With r2SCAN with HSE06 band edges, we obtain for an interstitial Au atom (Au_i) in ordered inverse spinel dizinc stannate (space group P4122) (best-case growth conditions for incorporation, μ_Au = 0 eV with the elemental standard state as zero) (remark: a lower state may be missing; not checked against measurements) an energy of formation for net charge +2 with the electron chemical potential at the VBM of 0.50 eV, an energy of formation for net charge +1 with the electron chemical potential at the VBM of 1.39 eV and a midgap formation energy of 3.02 eV.